{"compound": "the reaction CH2N* → CH2* + N* on Pt(111)", "method": "r²SCAN+rVV10//rev-vdW-DF2", "remark": "not checked against measurements", "reaction energy E_rxn, non-interacting separate adsorbates [eV]": 0.25}
{"compound": "reaction Al(N(CH3)2)* → Al* + N(CH3)2* on Al-terminated D023-ZrAl3(110)", "method": "optB88-vdW//rev-vdW-DF2", "remark": "this method puts whole depositions too far uphill", "reaction energy E_rxn, non-interacting separate adsorbates [eV]": -0.57}
{"compound": "NH3* dissociation to NH2* + H* on PF3/Ru(0001) with 2.9 PF3 species/nm²", "system": "1.02 nm² cell", "method": "RPBE//rev-vdW-DF2", "remark": "not checked against measurements", "reaction energy E_rxn, non-interacting separate adsorbates [eV]": 0.14}
{"compound": "loss of one H atom from adsorbed SiHI to the Co/Si-terminated CoSi2(110) surface, leaving SiI* and H*", "method": "optB88-vdW//rev-vdW-DF2", "remark": "not checked against measurements", "reaction energy E_rxn, non-interacting separate adsorbates [eV]": -0.26}
{"compound": "elementary step SiCl(CH3)3* + * → SiCl(CH3)2* + CH3* on W(110)", "method": "optB88-vdW//rev-vdW-DF2", "remark": "not checked against measurements", "reaction energy E_rxn, non-interacting separate adsorbates [eV]": -1.04}
{"compound": "Si(100)-2×1 with the dangling bond of every dimer atom saturated by one F", "system": "etch step (*Si)2(*SiF)SnF + F2(g) → (*Si)2SnF2 + *SiF2 (F2 breaking the Sn-Si dimer bond; Sn in place of the reacting Si atom), 1.18 nm² cell", "method": "r²SCAN+rVV10", "remark": "not checked against measurements", "ΔE_rxn from isolated reactants to product [eV]": -7.66}
{"compound": "amorphous SiOₓ with x = 1.75 (modelled as Si40O70)", "system": "reaction Si-O + HBr → Si-Br + H-O of one molecule with one Si-O bond, at one 1.63 Å bond picked as typical, with the attacked Si bonded to 3 O and 1 Si, and the leaving O to 2 Si at an angle of 147° to the bond", "method": "r²SCAN+rVV10", "remark": "this method missed its lab check on reaction energies; the glass is a bond-switching model; the attacked bond doesn't fully break", "Δ_rE relative to the infinitely separated molecule and glass, negative if exoergic [eV]": 1.17}
{"compound": "La2Hf2O7 glass", "system": "reaction Hf-O + NH3 → Hf-NH2 + H-O of one molecule with one Hf-O bond, at one typical bond", "method": "r²SCAN+rVV10", "remark": "this method missed its lab check on reaction energies; a learned potential made the glass; the search is unsure in glasses with a metal; the attacked bond doesn't fully break", "Δ_rE relative to the infinitely separated molecule and glass, negative if exoergic [eV]": 1.77}
{"compound": "the reaction HCOOH* → COOH* + H* on Rh(111) precovered with 2.5 Me-amd per nm²", "system": "1.57 nm² cell, Me-amd: N,N'-dimethylacetamidinate", "method": "rev-vdW-DF2", "remark": "not checked against measurements", "reaction energy E_rxn, non-interacting separate adsorbates [eV]": -0.71}
{"compound": "dissociation of Ru(cyclo[CH2CHCHCHCHCH])* into Ru* and cyclo[CH2CHCHCHCHCH]* on the Al/Ru-terminated RuAl(110) surface", "method": "rev-vdW-DF2", "remark": "this method puts whole depositions too far uphill; an adsorbate's ring lies on the surface, and has nearly left its metal", "reaction energy E_rxn, non-interacting separate adsorbates [eV]": 0.38}
{"compound": "the reaction N2H4* → 2 NH2* on Ir(111) precovered with 2.9 PF3 per nm²", "system": "1.03 nm² cell", "method": "optB88-vdW//rev-vdW-DF2", "remark": "not checked against measurements", "reaction energy E_rxn, non-interacting separate adsorbates [eV]": -1.01}
{"compound": "decomposition of CH3OH* to CH2OH* + H* on the (321) surface of molybdenum precovered with ethylbenzene at 1.2 molecules per square nanometer", "system": "1.67 nm² cell, PhEt: ethylbenzene", "method": "optB88-vdW//rev-vdW-DF2", "remark": "not checked against measurements", "reaction energy E_rxn, non-interacting separate adsorbates [eV]": -0.62}